Simulation summary

Formula  Space group  Theory  Result
trigonal Bi$_2$CaMg$_2$  P$\bar{3}$m1  SCAN  calculated smallest direct gap 0.62 eV
L21 Ru$_2$SiV  -  GGA-PBEsol  average volume per atom 12.7 A^3/atom